Calculated properties

## RbYCdN2 (space group Pm)
GGA-PBEsol results
volume: 23.8 Å3/atom

## ordered W0.25Mo0.75S1.5Se0.5 (space group Cm)
GFN1-xTB (tight binding) results
remark: doubtful: it relaxed to a cell whose proportions differ from the given one's by over 8%
electron effective mass m*: 0.89 m₀

## PdPtSe4O10 (space group P-1)
HSE06@PBE results
computed lowest direct bandgap: 2.225 eV

## TaMoSe4, freestanding sheet
r2SCAN meta-GGA results
remark: without LO-TO splitting
maximum zone-center phonon frequency (no LO-TO splitting): 310 1/cm

## PtHgO2 (space group P2_1/c)
SevenNet-0 (machine-learned potential) results
remark: doubtful: it relaxed to a cell whose proportions differ from the given one's by over 8%; without LO-TO splitting
maximum zone-center phonon frequency (no LO-TO splitting): 532 1/cm

## Ge2C (space group P-3m1)
GFN1-xTB (tight binding) results
DOS near EF (about ±0.2 eV): 0.507 states/eV per atom

## ordered AlP0.5Sb0.5 (space group R3m), 1 GPa
PBE+D3 results
remark: without LO-TO splitting
maximum zone-center phonon frequency (no LO-TO splitting): 420 1/cm

## LiLaAg2 (space group P4/mmm)
PET-OMAD-S (machine-learned potential) results
bulk modulus B0: 43 GPa

## PdCoSi4 (space group P4/mmm), +2.25% biaxial strain in the (001) plane
GGA-PBE results
DOS near EF (about ±0.2 eV): 0.228 states/eV per atom
E_strained − E_unstrained: 5.251 meV atom⁻¹
average in-plane normal stress (+ tensile, − compressive): 2.405 GPa

## LaTaP2Cl2 (space group R-3m), at 6 GPa
GGA-PBE results
volume: 21.1 Å3/atom

## TiGeO4 (space group P2_1/c)
rev-vdW-DF2 results
volume: 10.2 Å3/atom

## barium calcium tungstate (space group Fm-3m)
GGA-PBEsol results
electron effective mass m*: 0.80 m₀

## chromium trioxide (space group Ama2), -1.2% (001) biaxial strain
GGA-PBE results
computed lowest direct bandgap: 1.996 eV
experiment: unstrained CrO3 (Ama2): optical gap = 2.0 eV (crystalline)

## PbHfTa2Se8 (space group Cm)
GGA-PBE results
ΔEf: -0.65 eV/atom

## Pb3ZrTi2O9 (space group Pm), +4.5% shear strain between [100] and [010]
rSCAN results
computed band-gap energy: 2.50 eV

## Zr2InS3 (space group P-3m1)
GGA-PBE results
a: 3.673 Å
lattice parameter c: 11.33 Å
ρ: 4.936 g/cm³
mean nearest-neighbor separation: 2.725 Å
shortest bond length from In to its first coordination sphere: 3.428 Å
distance from indium to the furthest atom in its first coordination sphere: 3.673 Å

## fcc titanium, under biaxial strain of +3% in the (110) plane, other dimensions fixed
GGA-PBE results
mean nearest-neighbor separation: 2.905 Å
shortest bond length from Ti to its first coordination sphere: 2.905 Å
distance from titanium to the furthest atom in its first coordination sphere: 2.992 Å

## Sc2In3Al2N7 (space group R3m), uniaxial strain ε = +1% along [0001]
r2SCAN meta-GGA results
electron effective mass m*: 0.57 m₀

## MnFeNi6 (space group P4/mmm)
GGA-PBEsol results
net magnetic moment μ: 1.23 Bohr magnetons per atom

## NaScZn4N4 (space group P2/m)
GGA-PBEsol results
ΔEf: -0.37 eV/atom

## ordered Zr0.5Ti0.5O2 (space group P2/c)
GGA-PBEsol results
a: 5.473 Å
b lattice parameter: 5.490 Å
lattice parameter c: 5.755 Å
ρ: 4.411 g/cm³
mean nearest-neighbor separation: 1.945 Å
β angle of the conventional unit cell: 117.8 °
experiment: Zr0.5Ti0.5O2 (orthorhombic, Pbcn): density = 5.15 g/cm³ (theoretical density from unit cell)

## ordered NiSi0.25Ge0.75 (space group Pmn2_1)
WC results
DOS near EF (about ±0.4 eV): 0.313 states/eV per atom

## Cd2MgS2Se (space group Imm2)
GGA-PBE results
remark: doubtful: the cell isn't fully relaxed
volume: 26.6 Å3/atom

## Mg2GeSnO6 (space group R3)
r2SCAN meta-GGA results
electron effective mass m*: 0.34 m₀